DFT results

LAK ΔSCF on r2SCAN geometries predicts that a W atom (bonded to 10 W at 2.65 to 3.15 Å and 1 Hf at 3.15 Å; 3.8 Å from the defect's centre; in the electrode's outer plane) at N on O's site (1.5 Å outside the electrode's outer plane) in a stack of m-HfO2(010) between W(110) electrodes (remark: atoms' shifts narrowly missed their lab check; one small model of the interface; atoms move off their sites) has a core-level W 4f binding-energy shift (relative to the same atom without the defect) of -0.53 eV.
r2SCAN gives a Ga vacancy near the interface of HfO2 on GaN(0001) (3.5 Å into the GaN from interface 1, the Ga face, (0001), of GaN against HfO2, at a site bonded to 4 N) (remark: one site in one model; the defect moves or rebonds away from this site; includes a wider rearrangement of the stack; the same calculation in HSE06 missed its lab check) a transition level above valence band of GaN (+3/+2) of 0.75 eV and a transition level above valence band of GaN (+2/-2) of 1.03 eV.